DFT results

[rVV10] monoclinic ordered BiPTe2I0.5Br1.5 (No. 8): formation energy per atom = -0.4 eV per atom
[DFT (PBEsol)] orthorhombic AlInScMg (No. 47): formation energy per atom = -0.4 eV per atom
[AM05] cubic BiRh4Mn4Sb3 (No. 215) (remark: doubtful: it includes the strain energy of another functional's geometry): formation energy per atom = -0.1 eV per atom
[DFT (PBEsol)] Rb2Pt3Se4 (Fmmm): formation energy per atom = -0.7 eV per atom
[DFT (r2SCAN)] orthorhombic Pt4VMnHf2 (No. 65): formation energy per atom = -0.9 eV per atom
[vdW-DF3-opt1] tetragonal Sn4Ag (No. 139): formation energy per atom = 0.0 eV per atom
[HSE06+D3(BJ)] rhombohedral Ga5N4 (No. 166): formation energy per atom = -0.1 eV per atom
[DFT (PBEsol)] monoclinic Ga2InBPN3 (No. 8): formation energy per atom = -0.2 eV per atom
[DFT (PBEsol)] orthorhombic GaAl5 (No. 65): formation energy per atom = 0.0 eV per atom
[hybrid DFT (HSE06)] orthorhombic MoTiN2 (No. 59) (remark: doubtful: it includes the strain energy of another functional's geometry): formation energy per atom = -1.1 eV per atom
[DFT (r2SCAN)] orthorhombic AlCu4W (No. 65): formation energy per atom = 0.1 eV per atom
[hybrid DFT (HSE06)] tetragonal PdTa2 (No. 140) (remark: doubtful: it includes the strain energy of another functional's geometry): formation energy per atom = -0.2 eV per atom
[DFT (r2SCAN)] monoclinic InSr2SbO6 (No. 12): formation energy per atom = -2.4 eV per atom
[hybrid DFT (HSE06)] tetragonal YInSc2N4 (No. 99): formation energy per atom = -1.4 eV per atom
[DFT (r2SCAN)] tetragonal Ga2GeS (No. 122): formation energy per atom = -0.4 eV per atom
[optPBE-vdW] hexagonal AlGaLa (No. 194): formation energy per atom = -0.6 eV per atom
[DFT (PBEsol)] monoclinic GaIn2Ag3S6 (No. 12) (remark: doubtful: it relaxed to a cell whose proportions differ from the given one's by over 8%): formation energy per atom = -0.4 eV per atom
[r2SCAN+D4] orthorhombic ordered Ga0.25Al0.75Sb0.75As0.25 (No. 25): formation energy per atom = -0.3 eV per atom
[hybrid DFT (HSE06)] orthorhombic VZrN2 (No. 51) (remark: doubtful: it includes the strain energy of another functional's geometry): formation energy per atom = -1.4 eV per atom
[DFT (LDA)] trigonal BiInVF6 (No. 143) (remark: doubtful: it includes the strain energy of another functional's geometry): formation energy per atom = -2.3 eV per atom
[MS-B86bl] BiCuOS (P4/nmm): formation energy per atom = -0.5 eV per atom
[DFT (r2SCAN)] HfTi3Zn2 (P4mm): formation energy per atom = -0.2 eV per atom
[optB88-vdW] cubic Sr3AsBr3 (No. 221): formation energy per atom = -2.3 eV per atom
[hybrid DFT (HSE06)] orthorhombic CuMgCsSe2 (No. 67): formation energy per atom = -1.1 eV per atom